rev-vdW-DF2//r2SCAN+rVV10 run on hydroxylated monoclinic HfO2(-111), with 2.3 terminal OH and 2.3 bridging OH per nm², reaction O-H* + GeBr4 → O-GeBr3* + HBr (first ligand exchange), 1.31 nm² cell (remark: not checked against measurements) finished: reaction energy from separated reactants to separated products at the most favorable site found = -0.41 eV
DFT (r2SCAN) run on Ag3 Sn1 (Pmmn, No. 59), D0a structure, axes b < c < a, in shear on (001) along [010], other stresses relaxed (remark: not checked against measurements) finished: engineering shear strain at peak shear stress = 12.2 %
DFT (r2SCAN) run on Li-Ga co-doped wurtzite ZnO with 25% Li and 25% Ga on the cation sites, stress-free, one quasi-random Zn24Li12Ga12O48 cell, uniform polarization reversal through the layered hexagonal structure (remark: not checked against measurements) finished: energy barrier for polarization reversal = 79.3 meV per formula unit, energy of the switched state relative to the initial state, with the dopant sites unchanged = 9.0 meV per formula unit, spontaneous polarization Ps (half the switched charge along c) = 84.3 μC/cm2
ωB97M-V//ωB97X-D3(BJ) run on reactant complex of the gas-phase protolysis MnCp2 + CH3C(O)OH → Mn(CH3C(O)O)Cp + CpH, sextet (remark: not checked against measurements; a ground state's spin is unsure) finished: enthalpy relative to the separated reactants at 298 K = -30.2 kJ/mol
r2SCAN + T-matrix and Boltzmann transport run on 4H-SiC, Gd on the C site, 4H polytype, quasi-cubic (k) C site, charge +2, 1 unpaired electron, Gd relaxed off the site, no free-carrier scattering, averaged over directions (remark: this method missed its lab check on dopants that give free carriers; the defect's scattering is probably a little low; leaves out scattering by the defect's spin or reorientation; may not be converged in the phonon mesh) finished: kL (300 K, defect conc. 1e17 cm⁻³) = 420 W m-1 K-1, lattice component of the thermal conductivity at 300 K with 1 × 10¹⁸ defects per cm³ = 378 W m-1 K-1, lattice thermal conductivity (LTC) with 1 × 10^19 defects/cm^3 at T = 300 K = 247 W m-1 K-1, phononic thermal conductivity at 300 K with 1 × 10²⁰ defects per cubic centimeter = 86.7 W m-1 K-1
PBE0-D3(BJ)/SMD//B3LYP-D4 with no outer waters run on the aqueous conversion of [Sc(C6H6O7)(H2O)4]⁺ (distorted pentagonal bipyramidal, singlet, ligand bound by 1 alcohol OH and 2 carboxyl O, protonated at carboxyl O and coordinated alcohol O) to [Sc(C6H6O7)(H2O)5]⁺ (capped trigonal prismatic, singlet, ligand bound by 2 carboxyl O, protonated at alcohol O and carboxyl O), balanced by liquid water; ligand, in any protonation state: citrate (remark: not checked against measurements) finished: standard Gibbs free energy change at 25 °C = 24.8 kJ/mol
DFT (r2SCAN) run on a-InGaZnO (In:Ga:Zn = 1:2:1), Ga atom (bonded to 4 O; 3.48 Å from the defect) at interstitial H (charge -1; as H on metal; nearest metals Ga at 1.6 Å, In at 2.1 Å, Zn at 2.9 Å, Zn at 3.4 Å and Zn at 3.4 Å) (remark: not checked against measurements; a learned potential made the glass; usually not the lowest form at this charge; includes a lasting rearrangement of the glass; without the cell's charged background, about 0.2 eV higher per unit of positive charge; with the core hole its sign may differ) finished: initial-state Ga 1s core-level binding energy shift relative to the Ga average in the defect-free film = -0.17 eV, initial-state contribution to the Ga 1s binding energy shift, referenced to the same atom with no defect present = 0.13 eV
transition-state theory on RPBE with r2SCAN+rVV10's prefactor run on lone In adatom at a square-microfaceted A step on Zn(0001) (remark: the same calculation in r2SCAN+rVV10 missed its lab check on barriers; the prefactor is assumed, and may be tenfold off; only a scale, as the barrier is under 3 kT) finished: step-edge exchange rate per path for adatom descent at 25 °C = 9.6e+10 s⁻¹, step-edge exchange rate per path for adatom descent at 100 °C = 1.6e+11 s⁻¹, step-edge exchange rate per path for adatom descent at 250 °C = 2.9e+11 s⁻¹, step-edge exchange rate per path for adatom descent at 400 °C = 4e+11 s⁻¹
hybrid DFT (HSE06) run on ordered Hf₀.₅Zr₀.₅O₂ (Pc, No. 7), N on the O site paired with Y on the Zr site, polar orthorhombic phase, Hf and Zr in alternate (001) planes, charge +3, spin 1/2, on the O site with 1 Hf and 2 Zr at a mean 2.11 Å, about C1 symmetry, nucleus: Hf with 6 O at 1.98 to 2.24 Å and 1 N at 2.25 Å, 2.25 Å from the atom with the most spin (remark: the isotropic part lacks core polarization) finished: ¹⁷⁷Hf principal hyperfine coupling constant (smallest in magnitude) = -3.83 MHz, principal component of A(¹⁷⁷Hf) with the second-largest magnitude = -17.8 MHz, ¹⁷⁷Hf A-tensor eigenvalue of largest magnitude = -19.5 MHz
optB88-vdW on rev-vdW-DF2 geometries run on pristine (101̄0) face of GaN, ordered monolayer of the sulfonic acid C6H6O3S (R-SO3H → RSO3* + H*, R = phenyl, H* on a surface anion), 2.43 molecules per nm², 2 per cell (remark: not checked against measurements) finished: monolayer formation energy per molecule from the uncoated substrate and the vapor (negative values favorable) = -4.26 eV
optB88-vdW//rev-vdW-DF2 run on the reaction HCHO* → HCO* + H* on Ir(111) precovered with 3.1 acac per nm², 1.61 nm² cell, acac: acetylacetonate (remark: not checked against measurements; the layer rearranges into a higher form than its reference, and a lower one may exist; the layer rearranges into a lower form than its reference; the layer has a lower arrangement that the search missed; the search may have missed a lower arrangement of the layer) finished: reaction energy with each species adsorbed separately = -0.39 eV
HSE06 on r2SCAN geometries run on Ga-Zn-O in the amorphous phase (Ga:Zn at. ratio 2:1), 96 O atoms, defect-free, quenched sample 3 (remark: such values missed their lab check; a learned potential made the glass) finished: average magnitude of the ¹⁷O quadrupole coupling constant C_Q over all O atoms = 4.82 MHz, average absolute nuclear quadrupole coupling constant (C_Q) of ¹⁷O for the 73 sites with 3-fold metal coordination = 5.25 MHz, average absolute nuclear quadrupole coupling constant (C_Q) of ¹⁷O for the 21 sites with 4-fold metal coordination = 3.21 MHz
PBEsol ΔSCF on r2SCAN+rVV10 geometries run on bare Ge(100), with buckled dimers (p(2×2)), surface Ge atom (bonded to 3 Ge, and to C of the adsorbate; 0.5 Å below the adsorbate-free surface's top heavy atom) beside intact adsorbed RuCp2, coverage 0.78 per nm² (remark: its lab check passed, but had no case like this; partly dissociated, with a bond stretched by over 18%; a 3p hole stands in for the 3d one) finished: Ge 3d5/2 BE (vs. E_vac of the adsorbate-free surface, one-point calibration to experiment) = 33.77 eV, binding energy offset of the germanium 3d5/2 photoemission peak from the substrate's own peak = -0.06 eV
hybrid DFT (HSE06) run on Ga1 P1, Ru on the Ga site, in its lowest form at each charge (remark: not checked against measurements) finished: Ω_rel at q = 0 = -4.5 Å^3, min. slope of formation energy vs. (001) biaxial tensile strain across orientational variants of the defect, charge 0 = -10 meV/%, (dE_f/dε_∥)_max over orientations, (001) biaxial strain, tension positive, q = 0 = 47 meV/%, rate of change of the formation energy with uniaxial-stress tensile strain along [110], q = 0, lowest value over orientations = -39 meV/%, highest slope of formation energy vs. tensile strain among defect orientations, uniaxial stress along [110], charge 0 = 30 meV/%
DFT-PBEsol run on perovskite-phase CaTiO₃ with Pb occupying 6 of the Ca sites in 8 formula units, one quasi-random cell, stress-free, space group Pmm2, pseudocubic axes a ≤ b ≤ c, single domain at 0 K and fixed strain (remark: the same calculation in r2SCAN+rVV10 missed its lab check; functionals give different forms of the perovskite cell; the cell is polar, so this may be a frozen ferroelectric's response; r2SCAN+rVV10 overestimates undoped CaTiO3's permittivity) finished: large-signal permittivity along b over ±1 MV/cm = 50.0, induced polarisation along the b axis at 1 MV/cm = 4.34 μC/cm2, energy-storage density W at E = 1 MV/cm (E ∥ b) = 2.16 J/cm³
LAK on r2SCAN geometries run on In-Ga-O in the amorphous phase (In:Ga at. ratio 1:5), O atom (bonded to 3 Ga; to 2 Ga without the defect; 3.37 Å from the defect) at an O vacancy (charge +2; the missing O was bonded to 3 Ga; nearest metals Ga at 1.6 Å, Ga at 2.0 Å, Ga at 2.1 Å, In at 2.9 Å and Ga at 3.6 Å) (remark: such values missed their lab check; a learned potential made the glass) finished: ¹⁷O quadrupole coupling C_Q (eQV_zz/h) = 4.41 MHz
harmonic transition-state theory on rev-vdW-DF2 run on PF(a) → F(a) + P(a) dissociation step on the Rh(100) facet (remark: this method missed its lab check on barriers) finished: base-10 logarithm of the forward reaction rate constant in s⁻¹ at 200 °C = -1.3, base-10 logarithm of the forward reaction rate constant in s⁻¹ at 300 °C = 1.2, base-10 logarithm of the forward reaction rate constant in s⁻¹ at 400 °C = 3.0, log10 of the reverse rate constant in s⁻¹ at 300 °C, per site at unit coverages = 4.6
PBEsol on HSE06 geometries run on α-Al2O3 (R-3c), interstitial Ta, charge +1, spin 1, about S6 symmetry, nucleus: O with 4 Al at 1.84 to 1.98 Å, 4.29 Å from the atom with the most spin, mean of 6 alike (remark: the sign means little, as η is near 1) finished: nuclear quadrupole coupling constant of ¹⁷O = 2.07 MHz
DFT (r2SCAN) run on a-InGaZnO (In:Ga:Zn = 1:1:4), In atom (neighbours O at 2.13, 2.22, 2.22 and 2.25 Å; H at 1.95 Å; nearest metal Zn at 3.15 Å; 1.95 Å from the defect) at an O vacancy with one H 3.6 Å away (charge 0; as H on metal; the missing O was bonded to 2 In and 2 Zn; the metals nearest to the vacant site are In at 1.9 Å, In at 2.2 Å, Zn at 2.3 Å, Zn at 2.5 Å and In at 3.5 Å) (remark: a learned potential made the glass; it may ionize in a larger cell; this form is never the stable one in HSE06) finished: l = 0 component of the spin population in the atom's PAW augmentation sphere = 0.033 electrons, atomic p spin population (PAW sphere) = 0.043 electrons, local d spin magnetization in the PAW sphere = 0.008 electrons
r2SCAN+rVV10 run on vitreous GeO₂, one H2O molecule, at one cell's lowest site, centred 1.74 Å from the nearest atom of the undisturbed glass, closest contact H to O 1.75 Å (remark: not checked against measurements; a learned potential made the glass) finished: insertion energy (from the gas phase, negative when bound) = -0.75 eV, zero-point correction to the dissolution energy = 0.12 eV
hybrid DFT (HSE06) run on O4 Si1 Zr1 (I4₁/amd, No. 141), N on the O site paired with N on the O site, charge -1, spin 1/2, about C1 symmetry, nucleus: O with 1 Si at 1.63 Å and 2 Zr at 2.13 to 2.26 Å, 2.81 Å from the atom with the most spin (remark: this charge is never the stable one; the sign means little, as η is near 1) finished: nuclear quadrupole coupling constant of ¹⁷O = -2.67 MHz, ηQ = 0.95
r2SCAN with HSE06 band edges run on tetragonal ZrO₂, Fe on the Zr site (remark: this method missed its lab check on levels) finished: ZPL position for hole capture by a center of charge -2 = 3.83 eV, Franck–Condon shift for hole capture at charge -2 = 0.91 eV, mean energy of the phonons coupled to hole capture by a centre of charge -2 = 62 meV, lower bound on the Huang–Rhys factor S for hole capture in charge state -2 = 14.5, classical activation energy for non-radiative capture of a hole by the defect with charge -2 = 2.35 eV, PL FWHM (300 K, hole capture, initial charge -2) = 0.61 eV
DFT-PBEsol run on α-cristobalite SiO2(101) with 4.9 single silanols per nm², band of the antisymmetric C-H stretch of CH2 bonded to C and Ru (2 modes per cell) at the reacting site after the step O-H* + Ru(EtCp)(dmpd) → O-Ru(dmpd)* + EtCpH (dmpd = 2,4-dimethylpentadienyl), 1.6 nm² cell (remark: not checked against measurements; the product may have lower forms; rough, from few k-points) finished: integrated IR absorption intensity per cell, summed over both in-plane polarisations = 17 km/mol
r2SCAN with HSE06 band edges run on tetragonal BaTiO₃ (P4mm, No. 99), Li interstitial, in the growth that favours it most, with chemical potentials relative to the elements of -0.43 eV for Li (remark: the perfect host is probably unstable at 0 K; a lower state may be missing; not checked against measurements) finished: E_f(q = +1, EF = E_VBM) = -2.23 eV, defect formation energy with EF halfway between the VBM and CBM = -0.58 eV
PBEsol + non-self-consistent spin-orbit coupling on rescaled r2SCAN geometries run on Si2 Ta1 (P6₂22, No. 180), free-standing wire, 1.07 nm across and running along [21̄1̄0],, 30 atoms per repeat, as Ta10Si20, 300 K, current along the wire (remark: not checked against measurements; partly reconstructed from the ideal cut; functionals differ widely on its moments) finished: ballistic-limit conductance (chemical potential shift Δμ = -0.2 eV) = 3.17 G₀, ballistic-limit conductance (chemical potential shift Δμ = -0.1 eV) = 2.64 G₀, ballistic-limit conductance (chemical potential shift Δμ = +0.1 eV) = 2.11 G₀, ballistic-limit conductance (chemical potential shift Δμ = +0.2 eV) = 2.34 G₀
DFT-PBEsol run on α-MoO₃(010)-supported Co_6 cluster (bare support), unreacted with the surface (remark: the same calculation in r2SCAN+rVV10 missed its lab check; an atom lies within the surface; may include a change of the surface itself; the flat form isn't level) finished: E_upright/heaped − E_flat = -0.17 eV
r2SCAN ΔSCF on r2SCAN+rVV10 geometries run on bare Ta(110) slab, Cl atom (bonded to 3 Ta of the surface; one of 3 alike) of reacted SiCl4 (split into ClSi (on Ta) and 3 × Cl (on Ta)), coverage 0.81 per nm² (remark: not checked against measurements; other products may be lower) finished: Cl 2p3/2 BE shift (after adding the work function of the surface without adsorbates, reference: Cl attached to Si in SiCl₄ vapor) = -2.19 eV, Cl 2p3/2 BE shift, initial-state part (adsorbate-free surface WF added, reference: Cl bonded to Si in gas-phase SiCl₄) = 0.96 eV, Cl 2p3/2 BE shift due to final-state effects, referenced to Cl bound to Si in SiCl₄ vapor (WF of the adsorbate-free surface added to the BE) = -3.15 eV
harmonic transition-state theory on rev-vdW-DF2 run on elementary step SiH₂I₂* → SiHI₂* + H* on the Si termination of C54-TiSi₂(111) at 8.8 nm⁻² Si precoverage, 1.36 nm² cell (remark: this method missed its lab check on clean surfaces' barriers) finished: base-10 logarithm of the forward reaction rate constant in s⁻¹ at 200 °C = 5.2, base-10 logarithm of the forward reaction rate constant in s⁻¹ at 300 °C = 6.5, base-10 logarithm of the forward reaction rate constant in s⁻¹ at 400 °C = 7.4, log10 of the reverse rate constant in s⁻¹ at 300 °C, per site at unit coverages = 1.1, log10 of the reactive sticking coefficient at 300 °C = -5.9
DFT (r2SCAN) run on a-InGaZnO (In:Ga:Zn = 3:2:1), O atom (neighbours Ga at 1.95 Å (which has 4 O), Zn at 2.04 Å (4 O), In at 2.20 Å (5 O), In at 2.29 Å (7 O); 2.91 Å from the defect) at an O vacancy holding one H (charge -1; as H on metal; the missing O was bonded to 1 In, 1 Ga and 2 Zn; nearest metals Ga at 1.8 Å, Zn at 1.8 Å, In at 2.4 Å, Zn at 2.4 Å and Ga at 2.6 Å) (remark: not checked against measurements; a learned potential made the glass; it may ionize in a larger cell; metals trap two of the electrons, and in HSE06 such forms are almost never as stable as charge +1; without the cell's charged background, about 0.2 eV higher per unit of positive charge; with the core hole its sign may differ) finished: initial-state O 1s core-level binding energy shift relative to the O average in the defect-free film = 0.27 eV, initial-state contribution to the O 1s binding energy shift, referenced to the same atom with no defect present = 0.32 eV
vdW-DF2 run on adsorbed W(CO)₆ on bare Pt(111), coverage 0.94 per nm², intact (remark: the same calculation in r2SCAN+rVV10 missed its lab check; at best metastable, as a reacted form is lower in r2SCAN+rVV10) finished: ΔE_ads (negative means binding) = -0.77 eV
RPBE ΔSCF on r2SCAN+rVV10 geometries run on bare Co(0001) slab, Co atom (in C5H5Co; bonded to 5 C, and to 3 Co of the surface) of the adsorbed product of the step Co(C5H5)(CO)* → Co(C5H5)* + CO* (earlier: CoCp(CO)2 dissociates at its bond to CO), coverage 1.19 per nm² (remark: its lab check passed, but had no case like this; the product may have lower forms; about the mean of a spin-split line; less sure for a transition metal in a compound) finished: binding energy offset of the cobalt 2p3/2 photoemission peak from the substrate's own peak = -0.04 eV
DFT (r2SCAN) run on Ga-Zn-O in the amorphous phase (Ga:Zn at. ratio 1:2), Ga atom (bonded to 5 O; 3.43 Å from the defect) at interstitial H (charge +1; as a hydroxyl; nearest metals Zn at 2.5 Å, Zn at 2.5 Å, Zn at 2.5 Å, Zn at 2.8 Å and Zn at 2.8 Å) (remark: such values missed their lab check; a learned potential made the glass) finished: NQCC C_Q for Ga-71 = 16.1 MHz, asymmetry parameter η of the electric field gradient tensor = 0.77